First-principles data

[PBEsol] ScPt5Si in P4/mmm, #123: elastic tensor component C33 = 351.5 GPa, elastic tensor component C44 = 94.40 GPa, Poisson's ratio (Voigt–Reuss–Hill average) = 0.313, longitudinal wave velocity of the polycrystalline aggregate = 4.718 km s⁻¹, polycrystalline shear wave velocity = 2.459 km s⁻¹, Debye temperature from elastic constants = 329.3 K
[optB88-vdW] ZnSnSb2 in I-42d, +1.5% biaxial strain in the (110) plane: E(ε) − E(0) = 3.601 meV per atom, ⟨σ∥⟩ (tension positive) = 1.212 GPa
[PET-OMat-S (machine-learned potential)] BaMgO2 in P3121: lattice thermal conductivity at 300 K, averaged over x, y and z = 2.824 W/mK, lattice thermal conductivity κ⊥ (normal to c) at 300 K = 2.695 W/mK, c-axis lattice thermal conductivity at 300 K = 3.083 W/mK, isotropic average of the lattice thermal conductivity tensor at 300 K in the absence of isotopic disorder = 2.837 W/mK
[MACE-MPA-0 (machine-learned potential)] CeCo2P2 in I4/mmm, #139: cell volume per atom = 14.3 Å^3/atom
[r2SCAN] BaGaN in P4/nmm, #129: DOS within ~0.2 eV of EF = 0.244 states/eV per atom, Drude ħω_p (rms average over x, y and z) = 2.390 eV, ab-plane unscreened plasma frequency = 2.754 eV, ħω_p,c = 1.400 eV, direction-averaged ρλ = 42.50 10⁻¹⁶ Ω m², basal-plane ρλ = 35.49 10⁻¹⁶ Ω m²
[PBEsol+DMFT] Au3VSe4 in P-43m, #215: computed VBM–CBM gap = 0.25 eV
[MACE-MPA-0 (machine-learned potential)] Ti4ZnInO2 in P-6m2: compression modulus = 142 GPa
[HSE06] WZnAl2 in I-4m2, #119: elastic tensor component C44 = 117.5 GPa, Poisson's ratio (Voigt–Reuss–Hill average) = 0.205, longitudinal wave velocity of the polycrystalline aggregate = 6.021 km s⁻¹, polycrystalline shear wave velocity = 3.668 km s⁻¹, Debye temperature from elastic constants = 493.7 K